Simulation summary

PdTe2 (space group P-3m1), at 8 GPa
functional: PW91
average DOS within approximately ±0.2 eV of the Fermi level: 0.454 states/eV per atom
mean carrier speed at the Fermi energy: 7.166 10⁵ m/s

orthorhombic CuAl<sub>4</sub> (space group Ccce), using the PtAl<sub>4</sub> cell parameters
functional: PBEsol
remark: doubtful: the k-mesh, or the interpolation on it, may be too coarse
average DOS within approximately ±0.2 eV of the Fermi level: 0.311 states/eV per atom

monoclinic Hf<sub>2</sub>CoPtSi<sub>4</sub> (space group Pm), (001) biaxial strain, ε = +4.5%
functional: LDA
average DOS within approximately ±0.2 eV of the Fermi level: 0.467 states/eV per atom
total energy per atom referenced to zero strain: 34.02 meV per atom
average in-plane stress (tensile positive): 7.074 GPa

tetragonal AgAlO<sub>2</sub> (space group I4mm), under an applied pressure of 8 GPa
functional: PBE+D2
average DOS within approximately ±0.2 eV of the Fermi level: 0.215 states/eV per atom
mean carrier speed at the Fermi energy: 3.325 10⁵ m/s

tetragonal RbVO<sub>2</sub> (space group P4/mmm), using the KVO<sub>2</sub> cell parameters
functional: SCAN
average DOS within approximately ±0.2 eV of the Fermi level: 0.602 states/eV per atom
mean carrier speed at the Fermi energy: 2.441 10⁵ m/s
spin polarisation in the vicinity of the Fermi level: 100 %
maximum spin magnetic moment on a single atom: 2.456 Bohr magnetons

rhombohedral DyZnPO (space group R-3m)
functional: PBE
average DOS within approximately ±0.2 eV of the Fermi level: 3.363 states/eV per atom
spin polarisation in the vicinity of the Fermi level: -98.52 %
maximum spin magnetic moment on a single atom: 4.810 Bohr magnetons

gray tin (Sn), (001) biaxial strain, ε = +0.5%
functional: PBE+D3(BJ)
average DOS within approximately ±0.2 eV of the Fermi level: 0.067 states/eV per atom
total energy per atom referenced to zero strain: 0.320 meV per atom
average in-plane stress (tensile positive): 0.270 GPa

cubic V<sub>6</sub>SnSb (space group Pm-3), (110) biaxial strain, ε = -1%
functional: PBE
average DOS within approximately ±0.2 eV of the Fermi level: 0.966 states/eV per atom
total energy per atom referenced to zero strain: 2.484 meV per atom
average in-plane stress (tensile positive): -2.544 GPa

monoclinic Tl<sub>2</sub>Ga<sub>2</sub>SbBi<sub>3</sub> (space group Pm), (001) in-plane biaxial strain of -3.6%, no out-of-plane cell relaxation
functional: WC
average DOS within approximately ±0.2 eV of the Fermi level: 0.444 states/eV per atom

cubic Sn<sub>2</sub>Cu (space group Fm-3m)
functional: PBE
remark: doubtful
average DOS within approximately ±0.2 eV of the Fermi level: 0.462 states/eV per atom
mean carrier speed at the Fermi energy: 11.27 10⁵ m/s

K2AgF4 (space group I4/mmm), -1.5% biaxial strain in the (110) plane
functional: vdW-DF-C09
average DOS within approximately ±0.2 eV of the Fermi level: 0.406 states/eV per atom
total energy per atom referenced to zero strain: 1.412 meV per atom
average in-plane stress (tensile positive): -0.839 GPa

hexagonal TaWS<sub>2</sub>Se<sub>2</sub> (space group P-6m2)
functional: r2SCAN+D3(BJ)
average DOS within approximately ±0.2 eV of the Fermi level: 0.415 states/eV per atom